Calculated properties

Within DFT (r2SCAN), an O atom (bonded to 2 In, 1 Ga and 1 Zn; 3.29 Å from the defect) at an O vacancy (charge +2; the missing O was bonded to 1 Ga and 3 Zn; nearest metals Zn at 2.1 Å, Zn at 2.6 Å, Zn at 2.7 Å, Ga at 2.9 Å and In at 3.5 Å) in amorphous InGaZnO₄ (a-InGaZnO₄) (remark: not checked against measurements; a learned potential made the glass; without the cell's charged background, about 0.2 eV higher per unit of positive charge; with the core hole its sign may differ) is found to have an initial-state O 1s core-level shift (CLS) from the mean O binding energy in the defect-free film of 0.53 eV and an initial-state contribution to the O 1s binding energy shift, referenced to the same atom with no defect present of 0.15 eV. a coherent rutile TiO₂/SnO₂ multilayer with periodic (001) stacking (2/1 cation-plane stacking, stress-free, P21/c symmetry, parent rutile axes (a ≤ b)) was studied in DFT-PBEsol (remark: the same calculation in PBEsol on the r2SCAN+rVV10 structure missed its lab check; the rutile cell can't hold a distortion that may lower it), where its a-axis high-frequency permittivity ε∞ equals 5.98, its b-axis optical permittivity equals 6.12 and its ε∞ (E ∥ c) equals 6.96. Within optB88-vdW//rev-vdW-DF2, SiHI₂ adsorbed on the silicon-terminated (112) face of tetragonal MoSi₂ already covered with 19.4 molybdenum atoms per square nanometer (1.24 nm² of surface per periodic cell) (remark: the same calculation in rev-vdW-DF2 missed its lab check on clean surfaces; an adsorbed state may be short-lived) is found to have a formation energy relative to HI(g), SiH₄(g) and H₂(g) of -4.78 eV. Within HSE06 on r2SCAN+rVV10 geometries, wurtzite GaN containing 8.33 at.% lutetium relative to total cations ((0001) film, -3% biaxial strain, one Ga₄₄Lu₄N₄₈ SQS, lowest-barrier unconstrained switching path found, 48 f.u.) is found to have a calculated band-gap energy (at the transition state) of 3.33 eV.